DFT results

Compound, Space group, Method, Hole mass (harmonic mean over directions) [m_e], Shear modulus (Hill average) [GPa], Young's modulus (Hill average) [GPa], Elastic constant C11 [GPa], Elastic constant C12 [GPa]
wurtzite MgTe, P63mc, DFT (PBEsol), 0.443, 11.13, 30.30, 52.50, 31.01